## product complex (PC) for the ligand exchange TaF5(g) + SiH2Cl2(g) → TaClF4(g) + SiH2ClF(g), singlet state
ωB97X-D3(BJ) results
Si-F distance (bond that the reaction forms): 1.66 Å
Si-F Mayer bond order (bond that the reaction forms): 0.85

## perovskite phase of PbTiO3, P4mm phase, no external stress, a ≤ b ≤ c in pseudocubic notation
r2SCAN+rVV10 results
remark: not checked against measurements; functionals give different forms of the perovskite cell; the cell is polar, so this may be a frozen ferroelectric's response
ionic polarization from formal charges: 61.8 μC/cm²

## gas-phase reaction AsMe2(OiPr) → AsMe2 + OiPr
a collision-limit estimate on PBE0-D3(BJ) results
remark: not checked against measurements
log10 of an upper bound on the high-pressure rate constant in s⁻¹ (200 °C): -12.6
log10 of an upper bound on the high-pressure rate constant in s⁻¹ (300 °C): -7.0
log10 of an upper bound on the high-pressure rate constant in s⁻¹ (400 °C): -3.1

## OH-terminated amorphous SiO2 (4.1 OH nm⁻²), bis(ethylcyclopentadienyl)ruthenium adsorbed on a full inhibitor layer of 1,3-diisopropylimidazol-2-ylidene (bound by IiPr + H* → C9H17N2*; 0.7 per nm²), slab cell with a surface area of 1.45 nm²
transition-state theory on ωB97M-V//r2SCAN+rVV10 results
remark: not checked against measurements; one patch of a glass that a learned potential made; the slab has a lower form; with estimated vibrations
Arrhenius activation energy of molecular desorption (250 °C): 0.87 eV
log10 of the rate constant of molecular desorption in s⁻¹ (150 °C): 7.9
log10 of the rate constant of molecular desorption in s⁻¹ (250 °C): 9.9
log10 of the rate constant of molecular desorption in s⁻¹ (350 °C): 11.2

## coincidence interface of RuAl(110) with Al-terminated α-Al2O3(0001), 8:5 surface unit cells, twist angle 0°, in-plane strain in Al2O3 of 2.3% and 0.3%
r2SCAN+rVV10 results
remark: the same calculation in r2SCAN missed its lab check; an idealized interface; a lower structure may exist; the conductor's atoms have changed the termination; the work of separation splits a layer arbitrarily; the interface was relaxed in a higher electronic state
work of separation (each face keeping its interfacial atoms): 2.92 J/m²

## a free-standing (10-10) film of 6 cation layers cut from wurtzite (P63mc) AlN, at +2% biaxial strain, bare
HSE06 on r2SCAN+rVV10 geometries results
remark: this method missed its lab check; the k-mesh can miss a band edge
ionisation energy (from the bulk band edge, mean of both faces): 6.85 eV

## the gas-phase dissociative electron attachment e⁻ + Sn(OH)(dmamp) → Sn(OH) + dmamp⁻, dmamp: 1-dimethylamino-2-methyl-2-propoxo
PBE0-D3(BJ)//ωB97X-D3(BJ) results
remark: not checked against measurements
thermochemical threshold energy at 0 K: 2.22 eV

## adsorbed WBr5 on Si-terminated tetragonal WSi2(112)
detailed balance with unit sticking on r2SCAN+rVV10//rev-vdW-DF2 results
remark: the same calculation in rev-vdW-DF2 missed its lab check on binding energies
log10 of the desorption rate constant in s⁻¹ (200 °C): -20.8
log10 of the desorption rate constant in s⁻¹ (300 °C): -14.1
log10 of the desorption rate constant in s⁻¹ (400 °C): -9.3

## amorphous In-Zn mixed oxide with a molar In-to-Zn ratio of 5:1, O atom (bonded to 3 In and 1 Zn at 2.05 to 2.19 Å), quenched sample no. 2, free of defects
HSE06 on r2SCAN geometries results
remark: such values missed their lab check; a learned potential made the glass
quadrupole coupling C_Q of ¹⁷O: -1.61 MHz

## monoclinic hafnium oxide [#14], La-for-Hf substitution, charge +1, spin 1, about C1 symmetry, nucleus: La with 7 O at 2.31 to 2.42 Å, part of the defect, 2.34 Å from the atom with the most spin
r2SCAN on HSE06 geometries results
remark: a lower, rearranged state exists; the isotropic part lacks core polarization
isotropic ¹³⁹La hyperfine coupling a: 107 MHz
axial ¹³⁹La hyperfine coupling b (A∥ = a + 2b): -19.4 MHz

## elementary step CCH2CH2CH(O)CHC* + * → CCH2CHCH(O)CHC* + H* on Ru(0001)
RPBE//rev-vdW-DF2 results
remark: not checked against measurements
reaction energy (each species adsorbed separately): 0.47 eV

## gaseous SiHBr2I, name: dibromoiodosilane
r2SCAN-D4//ωB97X-D3(BJ) results
adiabatic ionization energy: 9.51 eV

## gas-phase reaction GaMe2(OSiMe3) → GaMe2 + OSiMe3
a collision-limit estimate on PBE0-D3(BJ) results
remark: not checked against measurements
log10 of an upper bound on the high-pressure rate constant in s⁻¹ (200 °C): -31.3
log10 of an upper bound on the high-pressure rate constant in s⁻¹ (300 °C): -22.5
log10 of an upper bound on the high-pressure rate constant in s⁻¹ (400 °C): -16.3

## TaN (tantalum nitride) [#187], freestanding 1.27-nm-thick (10-10)-oriented thin film, 10 atomic layers thick, different top and bottom surfaces, topmost layer Ta, current flow along [0001] at 300 K, from projections on atom-centered spheres
r²SCAN results
remark: a slightly lower magnetic state may exist
share of the ballistic conductance (layer 1 from the top, Ta): 49.4 %
share of the ballistic conductance (layer 2 from the top, N): 3.8 %
share of the ballistic conductance (layer 3 from the top, Ta): 7.1 %
share of the ballistic conductance (layer 4 from the top, N): 1.1 %
share of the ballistic conductance (layer 5 from the top, Ta): 6.9 %
share of the ballistic conductance (layer 6 from the top, N): 1.3 %

## amorphous oxide with a metal composition of In:Ga:Zn = 4:2:3, In atom (with a share of the trapped electrons; neighbours O at 2.11, 2.13, 2.21 and 2.25 Å; nearest metal Zn at 2.74 Å; 2.8 Å from the defect) at interstitial H (charge -1; as a hydroxyl; nearest metals Zn at 2.3 Å, Ga at 2.5 Å, Zn at 2.6 Å, In at 2.8 Å and Zn at 2.9 Å)
HSE06 ΔSCF on r2SCAN geometries results
remark: not checked against measurements; a learned potential made the glass; it may ionize in a larger cell; metals trap two of the electrons, and in HSE06 such forms are almost never as stable as charge +1; includes a lasting rearrangement of the glass; without the cell's charged background, about 0.2 eV higher per unit of positive charge
core-level In 3d binding-energy shift (relative to its element's mean in the defect-free film): -1.13 eV

## InGaZnO4 [P2/m], Sn on Ga's site next to interstitial F, Ga and Zn ordered in rows, charge +1, spin 1/2, about Cs symmetry, nucleus: Ga with 5 O at 1.90 to 2.01 Å, 2.01 Å from the atom with the most spin
PBEsol on HSE06 geometries results
remark: the sign means little, as η is near 1
quadrupole coupling eQVzz/h of ⁶⁹Ga: 9.54 MHz

## ZnSrSi [#194], r2SCAN-optimized geometry
GGA-PBEsol results
product ρλ of resistivity and mean free path (constant mean free path, along a): 39.8 ×10⁻¹⁶ Ω m²
product ρλ of resistivity and mean free path (constant mean free path, along c): 121 ×10⁻¹⁶ Ω m²
product ρλ of resistivity and mean free path (constant mean free path, from the conductivity's mean over directions): 51.3 ×10⁻¹⁶ Ω m²

## 1T-PtSe2 monolayer, free-standing, with adjacent upper-face and lower-face Se vacancies at minimum separation and one Sb atom, adatom at its binding site
r2SCAN+rVV10 results
remark: this method missed its lab check
distance from the sheet's mid-plane: 1.61 Å

## gaseous GaC6H16N, the monomer of Ga2(NiPr2)2H4, from the crystal with space group C2/c, 2 formula units per primitive cell, hypothetical packing copied from the Al analogue
rev-vdW-DF2 results
dipole moment: 1.20 D
lowest harmonic wavenumber: 48 cm-1

## c-silicon, N-vacancy complex, N↑ − N↓ equivalent to 0 μB at q = +1 and 1 μB at q = 0
HSE results
mass-weighted displacement ΔQ between the charge states (+1/0): 1.90 amu^½ Å
largest displacement of an atom between the charge states (+1/0): 0.19 Å

## conversion of adsorbed H2O2 and adsorbed chlorine into adsorbed OOH and adsorbed HCl on Rh(111)
optB88-vdW//rev-vdW-DF2 results
remark: not checked against measurements; a bond is so stretched that an adsorbate may be little more than its pieces
reaction energy (each species adsorbed separately): 1.19 eV

## TS2 for aqueous B–O hydrolysis of B(OH)2-OB(OH)2 (B2O3 cluster model) by H2O, 3 further explicit waters, in pure water, associative path; at this point: H transfer
B3LYP-D4/C-PCM results
B-O distance (bond to the leaving group): 1.479 Å
magnitude of the imaginary frequency: 577 cm-1

## atomic nitrogen adsorbed as a layer on Si-terminated CoSi2(111), lateral cell area: 1.12 nm²
RPBE//rev-vdW-DF2 results
remark: not checked against measurements; the surface itself rearranges; at best metastable in rev-vdW-DF2; lies above a mixture of thinner and denser layers in rev-vdW-DF2
mean formation energy per adsorbate (5.4 per nm², against N2(g)): 0.43 eV

## ordered Hf0.5Zr0.5O2 [#7], Fe-for-Hf substitution, polar orthorhombic phase, Hf and Zr in alternate (001) planes, charge +2, spin 2, about C1 symmetry, nucleus: O with 1 Fe at 1.83 Å and 2 Zr at 2.14 to 2.22 Å, 1.83 Å from the atom with the most spin
HSE results
remark: a lower, rearranged state exists; the ground state is unsure
net p spin on the atom (in its PAW sphere): 0.001 electrons

## otherwise H-covered Ge(110), reaction AsH2C(CH3)3(g) → AsHC(CH3)3* + H* (dissociative adsorption) at two bonded surface atoms (bare Ge and bare Ge), 1.36 nm² cell
HSE06-D3(BJ)//r2SCAN+rVV10 results
remark: not checked against measurements
adsorption energy before reaction (negative if bound): -1.32 eV
reaction energy (from the separated reactants to the product): -1.79 eV

## AlH3(N(CH3)3)* → AlH2(N(CH3)3)* + H* on Al/Rh-terminated RhAl(110)
rev-vdW-DF2 results
remark: this method missed its lab check; it probably has a faster way to split
activation barrier from the adsorbed reactant: 0.06 eV
energy of the transition state relative to the gas-phase reactant: -3.11 eV

## gaseous InCl(OEt), name: chloro(ethoxo)indium
ωB97M-V//ωB97X-D3(BJ) results
In 5s share of the extra electron's orbital in the relaxed anion: 45 %
In 5p share of the extra electron's orbital in the relaxed anion: 19 %
O 2p share of the extra electron's orbital in the relaxed anion: 15 %
Cl 3p share of the extra electron's orbital in the relaxed anion: 13 %
root-mean-square radius of the extra electron's orbital in the relaxed anion: 2.1 Å

## bare Cu(111) surface, reaction HfI4 → HfI3* + I* at a full inhibitor layer of acetic acid (bound by AcOH → C2H3O2* + ½ H2; 6.7 per nm²), slab cell with a surface area of 1.48 nm²
rev-vdW-DF2//r2SCAN+rVV10 results
remark: not checked against measurements; the inhibitors move aside, over an unknown barrier
reaction energy (from the separated reactants to the adsorbed products): -1.62 eV

## B-substituted Al0.67Sc0.33N in the layered hexagonal phase, kept flat, with B at 8.33% cation-site occupancy, wz (0001) in-plane lattice, ε_∥ = -3%, 1 SQS, Al28Sc16B4N48
r2SCAN+rVV10 results
remark: not checked against measurements
energy relative to the wurtzite film: 313.2 meV per formula unit

## gaseous CCl3Br, name: bromotrichloromethane
binary-encounter-Bethe (BEB) theory on Hartree-Fock orbitals with an ωB97M-V threshold results
remark: not checked against measurements
peak total electron-impact ionization cross section: 14.4 Å²
electron energy at the peak of the ionization cross section: 70 eV

## gaseous WMe5, name: pentamethyltungsten
B2GP-PLYP-D3(BJ)//ωB97X-D3(BJ) results
remark: not checked against measurements
vertical ionization energy: 6.59 eV
adiabatic ionization energy: 6.46 eV
vertical electron affinity: 0.03 eV
adiabatic electron affinity: 0.81 eV
anion vertical detachment energy: 1.57 eV

## gas-phase elimination of an atomic fluorine anion from SiOFBr⁻ to leave SiOBr
ωB97M-V//ωB97X-D3(BJ) results
remark: not checked against measurements
dissociation energy at 0 K: 4.44 eV